We ran DFT (PBEsol) on a tetragonal ScFeSi(100) slab in #129 (11.7 Å thin film) and found that its work function is 4.1 eV.